r²SCAN gives Sr4Mg (space group I4/m) a Fermi-level density of states of 1.06 per eV per atom and a γ_band of 12.45 mJ/(mol K²).
r²SCAN+rVV10 shifted to the HSE06 gap predicts that Cu2TeCl2 (space group P-1) has a n(589 nm) of 2.48.